First-principles data

We ran PBEsol on KLi2SbSe3S (space group Cm) and found that its bulk modulus B_0 is 24 GPa. We ran PBEsol on In2S2Te (space group I4_1md) and found that its volume is 31.1 Å³ per atom.